{"formula": "monoclinic Hf3SnO8", "sg": "C2/m", "case": "neutral point defect V_{Hf} (site 1 of 2), 36 atoms per supercell", "xc": "optB88-vdW", "total magnetic moment per cell [Bohr magnetons]": 3.998, "largest local magnetic moment (spin contribution) [Bohr magnetons]": 0.619}
{"formula": "monoclinic CaMnGe2O7", "sg": "C2", "case": "vanadium replacing Ge, 1/6 substitution", "xc": "LDA", "total magnetic moment per cell [Bohr magnetons]": 10, "largest local magnetic moment (spin contribution) [Bohr magnetons]": 3.540}
{"formula": "alpha-OsP4", "sg": "P21/c", "case": "Mn substituting for Os, 1 in 6", "xc": "HSE06", "total magnetic moment per cell [Bohr magnetons]": 1, "largest local magnetic moment (spin contribution) [Bohr magnetons]": 1.155}
{"formula": "Cs2InCrI6", "sg": "Fm-3m", "case": "neutral In vacancy, 40-atom cell", "xc": "GGA-PBEsol", "remark": "not the ground state; doubtful: the moment doesn't fit the electron count, so bands are partly filled on this k-mesh", "total magnetic moment per cell [Bohr magnetons]": 12.25, "largest local magnetic moment (spin contribution) [Bohr magnetons]": 3.125}
{"formula": "monoclinic AgCu4F8", "sg": "C2/m", "case": "neutral point defect V_{Cu} (site 2 of 2), 26 atoms per supercell", "xc": "BEEF-vdW", "total magnetic moment per cell [Bohr magnetons]": 6.488, "largest local magnetic moment (spin contribution) [Bohr magnetons]": 0.698}
{"formula": "Cs2KMoF6", "sg": "Fm-3m", "case": "neutral F vacancy, 30-atom cell", "xc": "r2SCAN+rVV10", "total magnetic moment per cell [Bohr magnetons]": 10, "largest local magnetic moment (spin contribution) [Bohr magnetons]": 2.207}
{"formula": "NaCrSe2", "sg": "R3m", "case": "S substituting for Se (site 2 of 2), 1 in 14", "xc": "optB88-vdW", "total magnetic moment per cell [Bohr magnetons]": 21, "largest local magnetic moment (spin contribution) [Bohr magnetons]": 3.193}
{"formula": "monoclinic CuCdAlS3", "sg": "Cm", "case": "neutral point defect V_{Cd}, 36 atoms per supercell", "xc": "optPBE-vdW", "remark": "doubtful: the moment doesn't fit the electron count, so bands are partly filled on this k-mesh", "total magnetic moment per cell [Bohr magnetons]": 0.809, "largest local magnetic moment (spin contribution) [Bohr magnetons]": 0.075}
{"formula": "orthorhombic Rb2Pt3S4", "sg": "Fmmm", "case": "neutral point defect H_{i}, 36 atoms per supercell", "xc": "AM05", "total magnetic moment per cell [Bohr magnetons]": 1, "largest local magnetic moment (spin contribution) [Bohr magnetons]": 0.333}
{"formula": "rhombohedral CsHSe", "sg": "R3m", "case": "point defect Sb_{Se}, 1/16 substitution", "xc": "r2SCAN+D3(BJ)", "total magnetic moment per cell [Bohr magnetons]": 1}
{"formula": "MgAgAs-type TiPtGe", "case": "vanadium replacing Ge, 25% V doping", "xc": "LAK", "remark": "doubtful: the moment doesn't fit the electron count, so bands are partly filled on this k-mesh", "total magnetic moment per cell [Bohr magnetons]": 2.763, "largest local magnetic moment (spin contribution) [Bohr magnetons]": 2.032}
{"formula": "rhombohedral CdBi2PbO6", "sg": "R3", "case": "point defect N_{O} (site 1 of 2), 1/24 substitution", "xc": "HISS", "total magnetic moment per cell [Bohr magnetons]": 1, "largest local magnetic moment (spin contribution) [Bohr magnetons]": 0.772}
{"formula": "orthorhombic InGa3N4", "sg": "Pmm2", "case": "neutral point defect V_{Ga} (site 1 of 2), 32 atoms per supercell", "xc": "LDA", "total magnetic moment per cell [Bohr magnetons]": 2.994, "largest local magnetic moment (spin contribution) [Bohr magnetons]": 0.240}
{"formula": "trigonal Na2SrO2", "sg": "P-3m1", "case": "point defect La_{Sr}, 1/6 substitution", "xc": "WC", "remark": "doubtful", "total magnetic moment per cell [Bohr magnetons]": 0.015, "largest local magnetic moment (spin contribution) [Bohr magnetons]": 0.001}
{"formula": "monoclinic As2Se3", "sg": "C2/m", "case": "point defect Pd_{As} (6-fold site), 1/12 substitution", "xc": "RS-DDH", "total magnetic moment per cell [Bohr magnetons]": 0.997, "largest local magnetic moment (spin contribution) [Bohr magnetons]": 0.334}
{"formula": "HfPt2S3Se3", "case": "N substituting for S (site 2 of 3) in a sheet, 1 in 9", "xc": "TM", "total magnetic moment per cell [Bohr magnetons]": 1, "largest local magnetic moment (spin contribution) [Bohr magnetons]": 0.519}